First-principles data

| crystal | case | theory | remark | result |
|---|---|---|---|---|
| O vacancy with added 2 H near the interface of SiO2 on Si(001) (model 3) | 0.3 Å into the Si from interface 1 | DFT-r2SCAN | one site in one model; not checked against measurements | passivation energy relative to H2 molecules (negative if exothermic) with the Fermi level at Si midgap -0.43 eV |
| V_O–H complex near the a-HfO2/a-Al2O3 interface | 5.0 Å into the amorphous Al2O3 from interface 1 | DFT-r2SCAN | one site in one model; the defect moves or rebonds away from this site; an unsure charge correction; a lower structure may be missing; the passivant doesn't stay bonded at the defect; includes a wider rearrangement of the stack; its depth differs with its charge; not checked against measurements | energy change on passivation, atoms exchanged with H2 molecules, Fermi level at midgap of amorphous HfO2 (negative if exothermic) 0.03 eV |
| C on Si's site with added H near the interface of nitrided SiO2 on the polar faces of 4H-SiC | 5.8 Å into the 4H-SiC from interface 1, the Si face, (0001), of 4H-SiC against nitrided SiO2 | DFT-r2SCAN | one site in one model; not checked against measurements | ΔE_rxn of passivation by atom exchange with molecular H2 (< 0 if exothermic, mid-gap Fermi level in 4H-SiC) 0.15 eV |
| Ge_3≡Ge• + H near the GeO2/Ge(110) interface | 0.9 Å into the Ge from interface 1 | DFT-r2SCAN | one site in one model; a lower structure may be missing; not checked against measurements | passivation energy relative to H2 molecules (negative if exothermic) with the Fermi level at Ge midgap -0.56 eV |
| C on O's site with added H near the interface of amorphous SiO2 on β-Ga2O3(-201) | 3.2 Å into the β-Ga2O3 from interface 1 | HISS | one site in one model; includes a wider rearrangement of the stack; an unsure charge correction; the passivant doesn't stay bonded at the defect; its depth differs with its charge; not checked against measurements | passivation reaction energy (negative if exothermic) exchanging atoms with H2 molecules (Fermi level at mid-gap of β-Ga2O3) -3.53 eV |
| •N≡Ga3 dangling bond with an added H, near the interface of Si3N4 on polar-face GaN | 1.1 Å into the GaN from interface 2, the N face, (000-1), of GaN against Si3N4 | DFT-HSE06 | one site in one model; a lower structure may be missing; not checked against measurements | energy change upon passivation, with atoms supplied by or released as H2 molecules and the Fermi energy at the center of the GaN bandgap (negative when exothermic) -2.43 eV |
| Sn on Zn's site with added H near the interface of amorphous Al2O3 on ZnO(11-20) | 2.3 Å into the ZnO from interface 1 | DFT-HSE06 | one site in one model; not checked against measurements | energy change upon passivation, with atoms supplied by or released as H2 molecules and the Fermi energy at the center of the ZnO bandgap (negative when exothermic) -0.71 eV |
| Si-site Au complexed with H in the vicinity of the Si(001)–Si4O5N2 interface | 3.4 Å into the Si from interface 1 | DFT-HSE06 | one site in one model; not checked against measurements | passivation energy relative to H2 molecules (negative if exothermic) with the Fermi level at Si midgap -0.15 eV |
| W_Ga-H complex near the a-HfO2/a-InGaZnO4 interface | 6.1 Å into the amorphous InGaZnO4 from interface 1 | DFT-HSE06 | one site in one model; includes a wider rearrangement of the stack; an unsure charge correction; not checked against measurements | energy change on passivation, atoms exchanged with H2 molecules, Fermi level at midgap of amorphous InGaZnO4 (negative if exothermic) -1.98 eV |
| •Al≡N3 dangling bond with an added H, near the interface of Si3N4 on polar-face Al0.25Ga0.75N | 0.7 Å into the Al0.25Ga0.75N from interface 1, the metal face, (0001), of Al0.25Ga0.75N against Si3N4 | HISS | one site in one model; a lower structure may be missing; not checked against measurements | energy change upon passivation, with atoms supplied by or released as H2 molecules and the Fermi energy at the center of the Al0.25Ga0.75N bandgap (negative when exothermic) -0.08 eV |
| V_O–2H complex near the a-Al2O3/β-Ga2O3(-201) interface | 0.7 Å into the amorphous Al2O3 from interface 2 | DFT-r2SCAN | one site in one model; a lower structure may be missing; the passivant doesn't stay bonded at the defect; its depth differs with its charge; not checked against measurements | passivation reaction energy (negative if exothermic) exchanging atoms with H2 molecules (Fermi level at mid-gap of β-Ga2O3) -1.26 eV |
| V_O–H complex near the Si(001)/HfO2 interface | 1.1 Å into the amorphous HfO2 from interface 1, the upper (001) face of Si against HfO2 | HISS | one site in one model; not checked against measurements | passivation energy relative to H2 molecules (negative if exothermic) with the Fermi level at Si midgap -0.39 eV |
| an O vacancy with added H near the interface of Al2O3 on GaN(0001) | 2.7 Å into the amorphous Al2O3 from interface 1, the Ga face, (0001), of GaN against Al2O3 | DFT-r2SCAN | one site in one model; includes a wider rearrangement of the stack; a lower structure may be missing; the passivant doesn't stay bonded at the defect; its depth differs with its charge; not checked against measurements | energy change upon passivation, with atoms supplied by or released as H2 molecules and the Fermi energy at the center of the GaN bandgap (negative when exothermic) 0.64 eV |
| V_O–H complex near the m-HfO2(001)/a-SiO2 interface | 0.7 Å into the monoclinic HfO2 from interface 1 | DFT-r2SCAN | one site in one model; the defect moves or rebonds away from this site; the passivant doesn't stay bonded at the defect; includes a wider rearrangement of the stack; its depth differs with its charge; not checked against measurements | passivation reaction energy (negative if exothermic) exchanging atoms with H2 molecules (Fermi level at mid-gap of monoclinic HfO2) -0.01 eV |
| V_Si-4H complex near the Si3N4/Si(001) interface | 3.8 Å into the Si from interface 1 | DFT-r2SCAN | one site in one model; the defect moves or rebonds away from this site; includes a wider rearrangement of the stack; its rebonding leaves an atom further out short of a bond; not checked against measurements | passivation energy relative to H2 molecules (negative if exothermic) with the Fermi level at Si midgap -2.79 eV |
| O vacancy plus H close to the interface between orthorhombic-phase Hf0.5Zr0.5O2(100) and amorphous Al2O3 | 0.0 Å into the amorphous Al2O3 from interface 1 | DFT-r2SCAN | one site in one model; a lower structure may be missing; the passivant doesn't stay bonded at the defect; its depth differs with its charge; not checked against measurements | ΔE_pass vs. H2 molecules (exothermic < 0), E_F at midgap of o-Hf0.5Zr0.5O2 -0.53 eV |
| amorphous Al2O3/bixbyite In2O3(001) heterostructure containing a near-interface N_O center with extra H | 7.2 Å into the bixbyite In2O3 from interface 1 | HISS | one site in one model; the defect moves or rebonds away from this site; an unsure charge correction; the passivant doesn't stay bonded at the defect; includes a wider rearrangement of the stack; its depth differs with its charge; not checked against measurements | passivation energy E_pass relative to H2 molecules at E_F = E_VBM + E_g/2 of bixbyite In2O3 (< 0 if exothermic) -1.61 eV |
| interfacial As-vacancy–2H complex at the Al2O3/In0.5Ga0.5As(001) interface with As termination | 1.1 Å into the In0.5Ga0.5As from interface 1, the upper As-terminated (001) face of In0.5Ga0.5As against Al2O3 | HISS | one site in one model; not checked against measurements | energy change upon passivation, with atoms supplied by or released as H2 molecules and the Fermi energy at the center of the In0.5Ga0.5As bandgap (negative when exothermic) -0.63 eV |
| an O vacancy with added H near the interface of Al2O3 on As-terminated GaAs(001) | 1.8 Å into the amorphous Al2O3 from interface 1, the upper As-terminated (001) face of GaAs against Al2O3 | HISS | one site in one model; not checked against measurements | energy change upon passivation, with atoms supplied by or released as H2 molecules and the Fermi energy at the center of the GaAs bandgap (negative when exothermic) -0.10 eV |
| Si-site P complexed with H in the vicinity of the Si(001)–Al2O3 interface | 3.2 Å into the Si from interface 1, the upper (001) face of Si against Al2O3 | DFT-HSE06 | one site in one model; includes a wider rearrangement of the stack; the passivant doesn't stay bonded at the defect; not checked against measurements | passivation energy relative to H2 molecules (negative if exothermic) with the Fermi level at Si midgap 0.74 eV |
| N_O-H complex near the a-Al2O3/a-InGaZnO4 interface | 6.6 Å into the amorphous InGaZnO4 from interface 2 | DFT-HSE06 | one site in one model; includes a wider rearrangement of the stack; an unsure charge correction; the passivant doesn't stay bonded at the defect; its depth differs with its charge; not checked against measurements | energy change on passivation, atoms exchanged with H2 molecules, Fermi level at midgap of amorphous InGaZnO4 (negative if exothermic) -1.76 eV |
| N vacancy with added 2 H near the interface of pseudomorphic Al0.25Ga0.75N on GaN(0001) | 1.6 Å into the GaN from interface 1, the Ga face, (0001), of GaN against Al0.25Ga0.75N | DFT-HSE06 | one site in one model; not checked against measurements | energy change upon passivation, with atoms supplied by or released as H2 molecules and the Fermi energy at the center of the GaN bandgap (negative when exothermic) 0.36 eV |